DFT results

Formula	Space group	Functional	Result
monoclinic TiTa₂VSi₈	C2	WC	density of states within about 0.4 eV of the Fermi energy 0.465 states/eV per atom
r-TiAl₂	-	rev-vdW-DF2	density of states within about 0.4 eV of the Fermi energy 0.449 states/eV per atom
rock-salt VN	Fm-3m	DFT-LDA	density of states within about 0.4 eV of the Fermi energy 0.826 states/eV per atom
trigonal Ru₂Co₅Cu₅	P3m1	rVV10	density of states within about 0.4 eV of the Fermi energy 0.913 states/eV per atom; spin polarisation of the electronic states near the Fermi level -21.20 %; max. atomic spin moment ms 1.635 μB